## Al(C2H5)3Br* → Al(C2H5)2Br* + C2H5* on D0₂₃ ZrAl3(110) (Al-terminated)
rev-vdW-DF2 results
Al-C distance in the transition state (breaking bond): 2.98 Å
magnitude of the transition state's imaginary frequency (rigid slab): 20 cm-1
net Bader charge on the adsorbate in the transition state: -0.84 e
zero-point correction to the forward barrier: 0.01 eV

## reaction Al(CH3)3* → Al(CH3)2* + CH3* on Al-terminated RuAl(100) precovered with 3.1 (Cp) per nm², periodic surface cell of 1.61 square nanometres
rev-vdW-DF2 results
remark: the barrier may be far too high, as the path may not begin at the reactant's lowest pose
Al-C distance in the transition state (breaking bond): 3.65 Å
magnitude of the transition state's imaginary frequency (rigid slab): 84 cm-1
zero-point correction to the forward barrier: 0.04 eV

## AlH(CH3)2* → AlH(CH3)* + CH3* on the (110) face of NiAl, Al/Ni-terminated, with 2.4 acac nm⁻² preadsorbed, 1.64 nm² cell, acac: acetylacetonate
rev-vdW-DF2 results
Al-C distance in the transition state (breaking bond): 2.72 Å
magnitude of the transition state's imaginary frequency (rigid slab): 111 cm-1
net Bader charge on the adsorbate in the transition state: -0.05 e
zero-point correction to the forward barrier: -0.01 eV